* hexagonal Be2Ru (space group P63/mmc): PBEsol DOS near EF (about ±0.4 eV) 0.624 states/eV per atom